DFT results

1. Sn4S3Se2Te3 [P3m1], V(Se)^{×} center (site 2 of 2), 36-atom cell, chemical potentials of the pure elements: r²SCAN+D3(BJ) (remark: doubtful: a reported test of magnetic order or of stability may not show what is said of it) formation enthalpy 0.93 eV
2. PdF5 [C2/c], H(i)^{×} center, 36-atom simulation cell, Pd-rich chemical potentials: r²SCAN+D3(BJ) formation enthalpy -3.34 eV
3. Mg3AuN [Pm-3m], Mg(i)^{×} center, 40-atom cell, chemical potentials of the pure elements: DFT (PBEsol) (remark: doubtful) formation enthalpy 2.57 eV
4. Sr4P2ClBr [P2/m], V(P)^{×} center (site 2 of 2), 32-atom cell, chemical potentials of the pure elements: r2SCAN meta-GGA formation enthalpy 4.35 eV
5. Na2CS3 [C2/c], neutral C vacancy, 36-atom cell, from the pure elements: r2SCAN meta-GGA formation enthalpy -0.06 eV
6. Hf3TaSe8 [P-3m1], neutral Se vacancy (site 3 of 4), 36-atom cell, from the pure elements: MACE-MPA-0 (machine-learned potential) (remark: doubtful: it includes the strain energy of another functional's geometry) formation enthalpy 2.77 eV
7. Ga7AlSb8 [Pmm2], neutral Ga vacancy (site 2 of 5), 32-atom cell, from the pure elements: HSE06 hybrid DFT (remark: doubtful: it includes the strain energy of another functional's geometry) formation enthalpy 2.88 eV
8. PtPd [P-6m2], neutral Pd vacancy, 36-atom cell, Pt-rich: DFT (PBEsol) formation enthalpy 0.99 eV
9. V2Ru [P-3m1], Vac(V)^{×} center (next to 5 Ru and 9 V), 36-atom simulation cell, V-rich chemical potentials: HSE06 hybrid DFT (remark: doubtful: it includes the strain energy of another functional's geometry) formation enthalpy 3.59 eV
10. CaYAgAl [F-43m], neutral Ag vacancy, 32-atom cell, from the pure elements: PET-OMAD-S (machine-learned potential) formation enthalpy 1.03 eV
11. Sr2Zn4GaSn3 [P-4m2], neutral B interstitial, 30-atom cell, from the pure elements: PET-OMat-S (machine-learned potential) formation enthalpy 2.46 eV
12. Pd3Bi2S2 [I213], neutral S-on-Pd antisite, 28-atom cell, from the pure elements: HSE06 hybrid DFT (remark: doubtful: it includes the strain energy of another functional's geometry) formation enthalpy 2.32 eV
13. Ca2Ir2InSn3 [Cm], Sn(Ca)^{×} center (next to 2 In, 3 Ir and 8 Sn), 32-atom cell, chemical potentials of the pure elements: r2SCAN meta-GGA formation enthalpy 2.09 eV
14. Au12AgZn3 [P4/mmm], Ag(i)^{×} center, 32-atom cell, chemical potentials of the pure elements: DFT (PBEsol) formation enthalpy 2.60 eV
15. MgZn7SSe7 [Cm], S(i)^{×} center, 32-atom cell, chemical potentials of the pure elements: r2SCAN meta-GGA formation enthalpy 1.85 eV
16. Bi3TaO7 [C2221], O(i)^{×} center, 44-atom cell, chemical potentials of the pure elements: r2SCAN meta-GGA formation enthalpy 0.50 eV
17. LaOH [R-3m], Li(i)^{×} center, 24-atom cell, chemical potentials of the pure elements: r²SCAN+D3(BJ) formation enthalpy 0.84 eV
18. Ti3Mo4RuN8 [Cm], V(N)^{×} center (site 5 of 8), 32-atom cell, chemical potentials of the pure elements: r2SCAN meta-GGA formation enthalpy 3.02 eV
19. InAl3AsSb3 [Amm2], As(In)^{×} center, 32-atom cell, chemical potentials of the pure elements: DFT (PBEsol) formation enthalpy 1.42 eV
20. SrPbTi2O6 [C2/m], Ti(Sr)^{×} center, 40-atom cell, chemical potentials of the pure elements: r2SCAN meta-GGA formation enthalpy 1.75 eV
21. LaRhGa5 [P4/mmm], V(La)^{×} center, 28-atom cell, chemical potentials of the pure elements: MACE-MPA-0 (machine-learned potential) formation enthalpy 3.40 eV
22. Fe2Pd6Au [Fmmm], Pd(Fe)^{×} center, 27-atom cell, chemical potentials of the pure elements: DFT (PBEsol) formation enthalpy 0.02 eV
23. TaNbCu2Al2 [Amm2], Nb(Al)^{×} center (next to 2 Al, 4 Cu, 3 Nb and 3 Ta), 36-atom cell, chemical potentials of the pure elements: MACE-MPA-0 (machine-learned potential) formation enthalpy 1.44 eV
24. VW4Ge2Si8 [Fmm2], Ge(W)^{×} center (next to 3 Ge and 7 Si), 45-atom cell, chemical potentials of the pure elements: r²SCAN+SOC (remark: doubtful: it includes the strain energy of another functional's geometry) formation enthalpy 4.61 eV
25. SrCa5Ag6 [P2/m], neutral Sr-on-Ca antisite (site 2 of 3), 24-atom cell, from the pure elements: BLYP (remark: doubtful: it includes the strain energy of another functional's geometry) formation enthalpy 0.20 eV
26. W2VReS8 [Pmm2], Vac(W)^{×} center (site 2 of 2), 24-atom cell, chemical potentials of the pure elements: HSE06+D3(BJ) (remark: doubtful: it includes the strain energy of another functional's geometry) formation enthalpy 7.60 eV
27. Ca2Rh3As [R-3m], H(i)^{×} center, 24-atom cell, chemical potentials of the pure elements: HSE06 hybrid DFT (remark: doubtful: it includes the strain energy of another functional's geometry) formation enthalpy -0.24 eV
28. CaLa2Pt2 [P4/mbm], V(La)^{×} center, 30-atom cell, chemical potentials of the pure elements: r2SCAN meta-GGA formation enthalpy 2.56 eV
29. RbLiWO4 [I-4], V(Li)^{×} center, 28-atom cell, chemical potentials of the pure elements: DFT (PBEsol) formation enthalpy 5.68 eV
30. In3Ga3Al2As8 [R3m], V(As)^{×} center (site 4 of 8), 64-atom cell, chemical potentials of the pure elements: DFT-LDA (remark: doubtful: it includes the strain energy of another functional's geometry) formation enthalpy 2.30 eV
31. ScInN2 [Pmmm], neutral Li interstitial, 24-atom cell, from the pure elements: HSE06 hybrid DFT (remark: doubtful: it includes the strain energy of another functional's geometry) formation enthalpy 2.73 eV
32. Sc3P2Bi [P63/mmc], Sc(Bi)^{×} center, 36-atom cell, chemical potentials of the pure elements: r²SCAN+SOC formation enthalpy 2.69 eV